beta-silicon nitride [P63/m], P(Si)–V(N) pair, charge +2, on the N site with 3 Si at 1.73 to 1.74 Å, atom: N with 1 P at 1.72 Å and 2 Si at 1.77 to 1.80 Å, 1.7 Å from the defect by PBEsol ΔSCF on r2SCAN geometries (remark: such values missed their lab check) → N 1s binding energy shift with respect to the corresponding site in the pristine bulk 1.38 eV, N 1s core-level shift with respect to the site-averaged pristine bulk value 1.48 eV
OH-terminated α-cristobalite SiO2(101) bearing 4.9 single Si–OH groups per square nanometer, N atom (in C12H31AlN3; bonded to H, 2 C and Al; donating an H bond to O) of reacted Al(NEt2)3 (turned into C12H31AlN3 (with H from the slab, on O)), θ = 0.61 nm⁻² by r2SCAN ΔSCF on r2SCAN+rVV10 geometries (remark: not checked against measurements; other products may be lower) → core-level N 1s binding-energy shift (relative to N bonded to 2 C and Al in gaseous Al(NEt2)3) 2.96 eV, initial-state part of the N 1s shift (relative to N bonded to 2 C and Al in gaseous Al(NEt2)3) 3.23 eV, final-state (screening) part of the N 1s shift (relative to N bonded to 2 C and Al in gaseous Al(NEt2)3) -0.27 eV
Ru(0001), with a quarter layer of O in hcp hollows (2×2), N atom (in C2H6N; bonded to 2 C, and to 2 Ru of the surface) of the adsorbed product of the step Hf(NMe2)4 → Hf(NMe2)3* + NMe2*, coverage 0.99 per nm² by r2SCAN ΔSCF on r2SCAN+rVV10 geometries (remark: not checked against measurements; the product may have lower forms) → N 1s core-level shift relative to N bonded to 2 C and Hf in gas-phase Hf(NMe2)4 (adsorbate-free surface's work function added) 0.80 eV, initial-state N 1s CLS (ref.: N bonded to 2 C and Hf in gas-phase TDMAHf, work function Φ of the adsorbate-free surface added) 3.58 eV, final-state (screening) part of the N 1s shift (relative to N bonded to 2 C and Hf in gaseous Hf(NMe2)4, after adding the adsorbate-free surface's work function) -2.78 eV
fluorinated monoclinic HfO2(-111), with 18.3 F per nm², N atom (bonded to 2 H and C, and to Hf of the surface; donating 2 H bonds to F) of intact adsorbed aniline, coverage 0.76 per nm² by HSE06 ΔSCF on r2SCAN+rVV10 geometries (remark: not checked against measurements; the surface is metastable, as it has a lower form; a bond of the surface opens) → ΔEB(N 1s) relative to N bound to 2 H and C in aniline vapor 1.71 eV
OH- and H-passivated Si(100)-2×1 (one of each per dimer, OH lining one side of the row and H the other), N atom (in C2H6N; bonded to 2 C, and to Si of the surface) of reacted Sn(NMe2)4 (split into C6H19N3Sn (with H from the slab, on Si) and C2H6N (on Si)), θ = 0.85 nm⁻² by PBEsol ΔSCF on r2SCAN+rVV10 geometries (remark: not checked against measurements; other products may be lower) → XPS chemical shift of N 1s relative to nitrogen bonded to 2 C and Sn in gaseous tetrakis(dimethylamino)tin -0.53 eV